First-principles data

Calculations on O adatom on Ru(10-15) with rev-vdW-DF2 yield a nearest-neighbour O_ads–Ru_surf distance of 1.89 Å.